Computed values

- Co(0001) (clean surface), ordered monolayer of the phosphonic acid C12H27O3P (R-PO(OH)2 → RPO3* + H2, R = dodecyl), 3.17 molecules per square nanometre, with 1 in the computational cell: rev-vdW-DF2 (remark: not checked against measurements; uncertain by about 0.2 μB) adsorption-induced change in the spin magnetic moment of the ferromagnetic slab 0.1 μB per molecule